First-principles data

1. Ti2NiPdGe2 (Pm): r²SCAN nearest neighbours (Ti–Ni) 2.41 Å, nearest neighbours (Ni–Ge) 2.42 Å, nearest neighbours (Ti–Pd) 2.51 Å, nearest neighbours (Pd–Ge) 2.53 Å